Computed values

Crystal & Space group & Theory & Density [g/cc] & Energy above the convex hull of competing phases [meV atom⁻¹] & Atomisation energy per atom [eV/atom] \\
\hline
Pb3HgBr6 & C2/m & r2SCAN+rVV10 & 6.90 & 41 & 2.80 \\